DFT results

## RhPtO4 in Cmmm
GGA-PBEsol results
DOS within ~0.2 eV of E<sub>F</sub>: 0.653 states/eV per atom